crystal & space group & theory & largest local moment [μB] & magnetic polarization J [T] & spin polarization ratio at the Fermi energy (absolute value) [%] & energy of the lowest non-ferromagnetic order relative to the ferromagnetic state [meV per magnetic atom] \\
\hline
FeBeB & Cmcm & r2SCAN & 1.57 & 0.00 & 0.0 & -31 \\